Task: estimate the HISS + one-dimensional multiphonon theory with HSE06 coupling result for Li on Ga's site next to Zn on Ga's site in wurtzite GaN (P63mc) (net spin 2 μB at charge -1 and 1 μB at charge -2) (remark: the pair isn't bound at some charges; from an extrapolated curve; near or past the s-wave limit, so it only shows fast capture; such values missed their lab check badly, and real capture can be far faster).
Answer: σ_p (direct multiphonon, 300 K, q = -2) 4.9e-14 cm²